First-principles data

When an isolated [100] wire in vacuum, 0.58 nm in diameter, of orthorhombic HfSi<sub>2</sub> (space group Cmcm) (6 atoms per repeat, as Hf2Si4) is calculated with PBEsol on rescaled r2SCAN geometries (remark: this method missed its lab check on elements' work functions), the Φ is 3.93 eV.

We ran PBEsol on rescaled r2SCAN geometries on a freestanding 0.84-nm-thick (100)-oriented thin film of orthorhombic Cu<sub>3</sub>Al (space group Pmmn) (with the a axis shorter than b, 4 atomic layers) (remark: this method missed its lab check on elements' work functions) and found that its Φ is 4.86 eV.

When HCOO/Ir(100) (1.19 nm² cell) is calculated with rev-vdW-DF2 (remark: a forced packing, past saturation), the work function at an adsorbate density of 10.9 nm⁻² is 7.40 eV and the average Bader charge per adsorbate at a coverage of 10.9 nm⁻² is -0.42 e.

We ran RPBE on rescaled r2SCAN geometries on a freestanding 1.13-nm-thick (110)-oriented thin film of cubic CoSi<sub>2</sub> (space group Fm-3m) (6 atomic layers, with 5 N atoms/nm² adsorbed in an ordered layer on the top face) (remark: this method missed its lab check on elements' work functions) and found that its mean work function φ (upper and lower surfaces) is 5.06 eV.